compound  space group  case  functional  electronic DOS in a window of about ±0.4 eV centered on the Fermi energy [states/eV per atom]  spin polarization near E_F [%]  net spin magnetic moment per cell [μ_B]  maximum atom-resolved spin moment [μ_B]
GeCr2VSe6  R3  substitutional Bi on the Ge site (Bi_Ge), 1 out of 4  PBEsol  0.433  74.24  29.62  2.845